Simulation summary

Mn7Ge in No. 225 | PET-OMat-S (machine-learned potential) | lowest optical phonon at the zone centre (negative if imaginary) 94.15 cm⁻¹
MgSc2Fe in No. 123 | HSE12s | lowest optical phonon at the zone centre (negative if imaginary) 177.1 cm⁻¹
C3H20Cl2N2O5Pt in No. 2 | r2SCAN+D3(BJ) | lowest optical phonon at the zone centre (negative if imaginary) -128.5 cm⁻¹
Pb4Rh2Au2CN in No. 139 | MACE-MPA-0 (machine-learned potential) | lowest optical phonon at the zone centre (negative if imaginary) -71.94 cm⁻¹
Cu3In2Ag in Amm2 | PET-OMAD-S (machine-learned potential) | lowest optical phonon at the zone centre (negative if imaginary) -52.07 cm⁻¹
Sb4S2TeSeCl4 in No. 8 | PET-OMat-S+D3(BJ) (machine-learned potential) (remark: doubtful: it relaxed to a cell whose proportions differ from the given one's by over 8%) | lowest optical phonon at the zone centre (negative if imaginary) 22.48 cm⁻¹
Sn3FeNi12 in No. 123 | MACE-MPA-0 (machine-learned potential) | lowest optical phonon at the zone centre (negative if imaginary) 72.10 cm⁻¹
Ba2CoNaN in No. 123 | HSE06 | lowest optical phonon at the zone centre (negative if imaginary) 26.61 cm⁻¹
CsTl2TaSe4 in No. 121 | GAM | lowest optical phonon at the zone centre (negative if imaginary) 20.10 cm⁻¹
BaZnGa2Cd in No. 119 | PET-MAD-S 1.6 (machine-learned potential) | lowest optical phonon at the zone centre (negative if imaginary) 57.98 cm⁻¹
Cu3SbTe4 in I-42m | PET-OMat-S (machine-learned potential) | lowest optical phonon at the zone centre (negative if imaginary) 46.49 cm⁻¹
Ir2B3 in No. 194 | MACE-MPA-0 (machine-learned potential) (remark: doubtful: it relaxed to a cell whose proportions differ from the given one's by over 8%) | lowest optical phonon at the zone centre (negative if imaginary) 62.67 cm⁻¹